Calculated properties

MgZn6Se5Te2 (R3m), -0.8% biaxial strain in the (0001) plane by DFT-PBEsol -> calculated band gap 0.16 eV